Task: estimate the r²SCAN+rVV10 result for a neutral Si vacancy (site 3 of 5) in monoclinic ordered Ge<sub>0.6875</sub>Si<sub>0.3125</sub> [Cm] (48 atoms/cell) (remark: doubtful).
Answer: total spin magnetic moment of the cell 0.214 μ_B and largest local spin magnetic moment μ<sub>spin</sub> 0.021 μ_B

Q: What does r2SCAN give for a neutral Y vacancy (14-fold site) in tetragonal GaRu<sub>4</sub>Y<sub>5</sub> [P4/mmm] (40-atom host supercell, chemical potentials taken from the elemental phases) (remark: doubtful: a label or description may not fit the structure that was computed)?
A: The formation enthalpy is 3.38 eV.